{"compound": "alpha-quartz SiO2", "system": "Ge_Si-Sn_Si, total spin moment of 0 μB in the 0 charge state and 1 μB in the -1 charge state", "method": "DD-r2SCAN", "remark": "the same atoms are lower as another defect", "E(−/0) - E_VBM [eV]": 7.94, "E_CBM - E(−/0) [eV]": 2.64}
{"compound": "paratellurite (TeO2)", "system": "Ag_i", "method": "hybrid DFT (HSE06)", "remark": "a lower state may be missing; less sure for a partly filled d or f shell; the host's gap may be too narrow; this method missed its lab check", "E(+/2+) - E_VBM [eV]": 0.52, "E_CBM - E(+/2+) [eV]": 3.67, "E(−/+) - E_VBM [eV]": 2.63, "E_CBM - E(−/+) [eV]": 1.57}
{"compound": "monoclinic HfO2", "space_group": "P21/c", "system": "Mg on Hf's site next to Sn on Hf's site, in its lowest form at each charge", "method": "hybrid DFT (HSE06)", "remark": "the pair may not be bound; its two charges lie on unlike sites or axes; not checked against measurements", "E(4−/2−) - E_VBM [eV]": 4.80, "rate of change with pressure of E_T − E_V for the (-2/-4) level [meV/GPa]": 50, "shift per unit pressure of the (-2/-4) trap depth measured from the conduction band edge, E_C − E_T [meV/GPa]": -49}
{"compound": "ordered Hf0.5Zr0.5O2", "space_group": "P-1, no. 2", "system": "As_O, ordered alloy, Wyckoff position 2i with 1 Hf, 2 Zr and 1 O neighbors at an average distance of 2.20 Å", "method": "DD-RSH-CAM", "remark": "an unsure finite-size correction; this method missed its lab check", "E(5+/7+) - E_VBM [eV]": 2.04, "E_CBM - E(5+/7+) [eV]": 4.49}
{"compound": "β-Si3N4", "system": "Hf_Si-O_i, total magnetization (μB): 1 for q = -1, 0 for q = -2, metastable minimum for q = -1", "method": "DD-r2SCAN", "remark": "one charge is never the lowest (negative U)", "E(2−/−) - E_VBM [eV]": 2.52, "E_CBM - E(2−/−) [eV]": 4.44}
{"compound": "ordered Ga0.5Al0.5Sb", "space_group": "P-4m2, no. 115", "system": "Cd_Ga, chemically ordered alloy", "method": "hybrid DFT (HSE06)", "remark": "spin-orbit coupling matters here, and is left out; may be too deep; not checked against measurements", "E(−/0) - E_VBM [eV]": 0.16, "E_CBM - E(−/0) [eV]": 0.93}
{"compound": "tetragonal perovskite BaTiO3", "system": "Mo_Ba", "method": "hybrid DFT (HSE06)", "remark": "the perfect host is probably unstable at 0 K; less sure for a partly filled d or f shell; the host's gap is unsure", "E(+/2+) - E_VBM [eV]": 2.63, "E_CBM - E(+/2+) [eV]": 0.72}
{"compound": "ordered In0.5Al0.5P", "space_group": "P-4m2, no. 115", "system": "Ir_Al", "method": "r2SCAN with HSE06 band edges", "remark": "spin-orbit coupling matters here, and is left out; less sure for a partly filled d or f shell; a charge may not be stable", "E(2−/−) - E_VBM [eV]": 2.06, "E_CBM - E(2−/−) [eV]": 0.21}
{"compound": "an extra Zr atom in amorphous HfO2", "system": "mean over cells' lowest sites", "method": "HSE06 on r2SCAN geometries", "remark": "not checked against measurements; a learned potential made the glass; charge or spin leaves the guest in some cells", "E(3+/4+) - E_VBM [eV]": 4.00, "E(0/+) - E_VBM [eV]": 4.63}
{"compound": "theta-Al2O3", "system": "Mg_Al-Mg_Al, global-minimum configuration found for each charge state", "method": "hybrid DFT (HSE06)", "remark": "the pair may not be bound; not checked against measurements", "E(−/0) - E_VBM [eV]": 0.71, "rate of change with pressure of E_T − E_V for the (0/-1) level [meV/GPa]": -3, "shift per unit pressure of the (0/-1) trap depth measured from the conduction band edge, E_C − E_T [meV/GPa]": 49}
{"compound": "bixbyite In2O3", "space_group": "Ia-3, no. 206", "system": "Te_O, total magnetization (μB): 1 for q = +3, 0 for q = +2, metastable minimum for q = +3", "method": "DD-r2SCAN", "remark": "it has rearranged away from the named sites; one charge is never the lowest (negative U)", "E(2+/3+) - E_VBM [eV]": 1.19, "E_CBM - E(2+/3+) [eV]": 2.33}
{"compound": "4H-SiC", "space_group": "P63mc", "system": "Sc on Si's site next to interstitial C, on the quasi-cubic site of Si, net spin 0 μB at charge +3 and 1 μB at charge +2", "method": "HISS", "remark": "the same atoms are lower as another defect; one charge is never the lowest (negative U); an unsure charge correction; this method missed its lab check", "E(2+/3+) - E_VBM [eV]": 0.49, "E_CBM - E(2+/3+) [eV]": 3.19}
{"compound": "cubic BAs", "space_group": "F-43m", "system": "Te on As's site", "method": "r2SCAN with HSE06 band edges + a hydrogenic model with r2SCAN's band mass", "remark": "this method missed its lab check", "E(0/+) - E_VBM [eV]": 1.78, "E_CBM - E(0/+) [eV]": 0.05}
{"compound": "ordered In0.25Al0.75As", "space_group": "P-43m, no. 215", "system": "P_i, chemically ordered alloy", "method": "hybrid DFT (HSE06)", "remark": "a lower state may be missing; this method missed its lab check", "E(−/+) - E_VBM [eV]": 1.24, "E_CBM - E(−/+) [eV]": 0.91}
{"compound": "hexagonal MoTe2", "system": "Li_Mo", "method": "r2SCAN+rVV10 with HSE06 band edges", "E(−/0) - E_VBM [eV]": 0.47, "E_CBM - E(−/0) [eV]": 0.72}
{"compound": "diamond cubic Si", "system": "Pt_Si-Zn_Si, global-minimum configuration found for each charge state", "method": "DFT (r2SCAN)", "E(−/0) - E_VBM [eV]": 0.75, "rate of change with pressure of E_T − E_V for the (0/-1) level [meV/GPa]": 9, "shift per unit pressure of the (0/-1) trap depth measured from the conduction band edge, E_C − E_T [meV/GPa]": -27}
{"compound": "orthorhombic perovskite PbZrO3", "space_group": "Pbam, no. 55", "system": "Cr_Pb, Wyckoff site 4g, coordinated by 4 O atoms, average bond length 2.50 Å", "method": "r2SCAN with HSE06 band edges", "remark": "not converged with the cell's size; less sure for a partly filled d or f shell; the host's gap is unsure; this method missed its lab check", "E(2−/0) - E_VBM [eV]": 3.52, "E_CBM - E(2−/0) [eV]": 0.33}
{"compound": "hexagonal La2O3", "space_group": "P-3m1", "system": "Hf on La's site next to Zr on La's site, in its lowest form at each charge", "method": "hybrid DFT (HSE06)", "remark": "not checked against measurements", "E(0/2+) - E_VBM [eV]": 4.54, "rate of change with pressure of E_T − E_V for the (+2/0) level [meV/GPa]": 14, "shift per unit pressure of the (+2/0) trap depth measured from the conduction band edge, E_C − E_T [meV/GPa]": -9}
{"compound": "ordered Mg0.25Zn0.75Se", "space_group": "P-43m, no. 215", "system": "La_Zn, chemically ordered alloy", "method": "DD-RSH-CAM + a hydrogenic model with r2SCAN's band mass", "remark": "less sure for a partly filled d or f shell; this method missed its lab check", "E(0/+) - E_VBM [eV]": 3.34, "E_CBM - E(0/+) [eV]": 0.03}
{"compound": "MgO", "space_group": "Fm-3m, no. 225", "system": "Sc_Mg, total spin moment of 0 μB in the +1 charge state and 1 μB in the 0 charge state", "method": "hybrid DFT (HSE06)", "E(0/+) - E_VBM [eV]": 6.26, "E_CBM - E(0/+) [eV]": 0.28}
{"compound": "ordered Sc0.125Al0.875N", "space_group": "Cm, no. 8", "system": "Bi_Sc, chemically ordered alloy", "method": "r2SCAN with HSE06 band edges", "remark": "spin-orbit coupling matters here, and is left out; the host's gap may be too narrow", "E(+/2+) - E_VBM [eV]": 2.17, "E_CBM - E(+/2+) [eV]": 3.17, "E(0/+) - E_VBM [eV]": 2.93, "E_CBM - E(0/+) [eV]": 2.41, "E(−/0) - E_VBM [eV]": 4.95, "E_CBM - E(−/0) [eV]": 0.39}
{"compound": "sphalerite-type CdTe", "system": "Ta_Cd", "method": "hybrid DFT (HSE06)", "remark": "spin-orbit coupling matters here, and is left out; less sure for a partly filled d or f shell", "E(+/2+) - E_VBM [eV]": 0.41, "E_CBM - E(+/2+) [eV]": 1.17}
{"compound": "Si2CN4", "space_group": "Aea2, no. 41", "system": "Cu_C", "method": "DD-RSH-CAM", "remark": "less sure for a partly filled d or f shell; the carriers may be the host's own; a charge may not be stable; this method missed its lab check", "E(3−/2−) - E_VBM [eV]": 5.19, "E_CBM - E(3−/2−) [eV]": 2.27}
{"compound": "ordered Mg0.5Zn0.5O", "space_group": "Pmc2_1, no. 26", "system": "Ca_Mg, chemically ordered alloy", "method": "r2SCAN with HSE06 band edges + a polaron self-interaction correction", "remark": "may be too deep; the host's gap may be too narrow", "E(0/+) - E_VBM [eV]": 0.30, "E_CBM - E(0/+) [eV]": 3.57}
{"compound": "ferroelectric LiNbO3", "space_group": "R3c, no. 161", "system": "Fe_Li", "method": "hybrid DFT (HSE06)", "remark": "less sure for a partly filled d or f shell; an unsure finite-size correction; the carriers may be the host's own; a charge may not be stable; the host's gap is unsure; this method missed its lab check", "E(5+/7+) - E_VBM [eV]": 0.62, "E_CBM - E(5+/7+) [eV]": 4.51}
{"compound": "ordered Mg0.5Zn0.5Se", "space_group": "P-4m2, no. 115", "system": "Cl_Se, chemically ordered alloy", "method": "DD-RSH-CAM", "remark": "a charge may not be stable; this method missed its lab check", "E(−/+) - E_VBM [eV]": 3.66, "E_CBM - E(−/+) [eV]": 0.09}
{"compound": "cubic Dy2O3", "system": "Fe_i", "method": "hybrid DFT (HSE06)", "remark": "a lower state may be missing; less sure for a partly filled d or f shell; the host's gap may be too narrow; this method missed its lab check", "E(2+/3+) - E_VBM [eV]": 1.72, "E_CBM - E(2+/3+) [eV]": 3.74, "E(+/2+) - E_VBM [eV]": 3.04, "E_CBM - E(+/2+) [eV]": 2.42, "E(0/+) - E_VBM [eV]": 4.88, "E_CBM - E(0/+) [eV]": 0.58}
{"compound": "bromellite (BeO)", "system": "Ag_i", "method": "G₀W₀@r2SCAN + r2SCAN relaxation energies", "remark": "a lower state may be missing; less sure for a partly filled d or f shell; the carriers may be the host's own; an unsure finite-size correction; a charge may not be stable; the host's gap may be too narrow; not converged with the cell's size; not checked against measurements", "E(2+/3+) - E_VBM [eV]": 0.84}
{"compound": "α-GeSe", "space_group": "Pnma", "system": "Bi on Ge's site", "method": "DD-RSH-CAM", "remark": "spin-orbit coupling matters here, and is left out; this method missed its lab check", "E(−/+) - E_VBM [eV]": 1.16, "E_CBM - E(−/+) [eV]": 0.14}
{"compound": "wurtzite GaN", "space_group": "P6_3mc, no. 186", "system": "S_N-H_i, total magnetization (μB): 1 for q = +1, 0 for q = 0, metastable minimum for q = +1", "method": "DFT (r2SCAN)", "remark": "one charge is never the lowest (negative U); the pair isn't bound at some charges; this method missed its lab check", "E(0/+) - E_VBM [eV]": 0.79, "E_CBM - E(0/+) [eV]": 1.58}